ZnSn3O4 (space group P4mm)
functional: r²SCAN+rVV10
remark: doubtful: it includes the strain energy of another functional's geometry
ΔE_f: -1.4 eV/atom

AuSbTeSe (space group R3m)
functional: LAK
remark: doubtful: it includes the strain energy of another functional's geometry
ΔE_f: 0.0 eV/atom